amorphous Si0.88Zr0.12O0.878N0.748 by r2SCAN+rVV10 (remark: a learned potential made the glass) → specific mass 3.16 g/cm3
amorphous (SiO2)0.53(GeO2)0.32(CaO)0.15 by r2SCAN+rVV10 (remark: a learned potential made the glass) → gravimetric density 2.957 g/cm3, E 60.976 GPa, mean cation coordination number 4.368, average bond distance 1.830 Å, E_form -2.604 eV per atom
amorphous Hf73Si27 oxide by r2SCAN+rVV10 (remark: a learned potential made the glass) → gravimetric density 7.466 g/cm3, E 118.225 GPa, mean cation coordination number 5.683, average bond distance 2.012 Å, E_form -3.489 eV per atom
amorphous (Ta2O5)0.333(ZrO2)0.4(TeO2)0.267 by r2SCAN+rVV10 (remark: a learned potential made the glass) → gravimetric density 6.559 g/cm3, E 92.161 GPa, mean cation coordination number 5.691, average bond distance 2.025 Å, E_form -2.840 eV per atom